Q: What does DFT (LDA) give for rock-salt MgO with 2 Sc on Mg sites and 1 Mg vacancy in a 16-formula-unit supercell (lowest arrangement found, stress-free, space group Fmm2, pseudocubic axes a ≤ b ≤ c) (remark: not checked against measurements)?
A: The lattice parameter a is 4.186 Å, the unit-cell edge length b is 4.186 Å, the lattice parameter c is 4.215 Å, the V/Z is 18.47 Å³ and the maximum absolute deviation of the lattice angles α, β, γ from 90° is 0.1 degrees.

Q: What does DFT (LDA) give for perovskite CaTiO3 with 2 Er for Ti and 1 O vacancy in 8 formula units (lowest arrangement found, stress-free, space group P1, pseudocubic axes a ≤ b ≤ c) (remark: not checked against measurements)?
A: The lattice parameter a is 3.808 Å, the unit-cell edge length b is 3.812 Å, the lattice parameter c is 3.951 Å, the V/Z is 57.34 Å³, the average cation–anion–cation bond angle between linked octahedra is 147.5 degrees and the maximum absolute deviation of the lattice angles α, β, γ from 90° is 0.5 degrees.

Task: estimate the DFT-PBEsol result for Sr₅Ti₄O₁₃:La,Al (RP structure, 1 La_Sr and 1 Al_Ti per 2 f.u.) (lowest arrangement found, stress-free, space group P1, the ideal Ruddlesden-Popper cell's axes a ≤ b) (remark: not checked against measurements).
Answer: lattice parameter a 3.869 Å, unit-cell edge length b 3.869 Å, lattice parameter c 35.775 Å, V/Z 267.73 Å³ and average cation–anion–cation bond angle between linked octahedra 174.0 degrees

Q: What does DFT (LDA) give for perovskite SrTiO3 with 2 Pb for Sr in 8 formula units (one quasi-random cell, stress-free, space group Pm, pseudocubic axes a ≤ b ≤ c) (remark: not checked against measurements)?
A: The lattice parameter a is 3.850 Å, the unit-cell edge length b is 3.864 Å, the lattice parameter c is 3.884 Å, the V/Z is 57.78 Å³, the average cation–anion–cation bond angle between linked octahedra is 170.3 degrees and the maximum absolute deviation of the lattice angles α, β, γ from 90° is 0.1 degrees.